Calculated properties

We ran HSE06 on a (100)-oriented surface of MgSc2Sn2 (space group P4/mbm, no. 127) (11.1 Å thick layer) and found that its density of electronic states g(E) within roughly 0.2 eV on either side of the Fermi level is 0.365 states/eV per atom. We ran LDA on Sc4SbAs3O12 (space group R3m) (remark: doubtful: it includes the strain energy of another functional's geometry) and found that its E_mix (ref. ScAsO3 and ScSbO3, both R3m) is 2.230 meV atom⁻¹.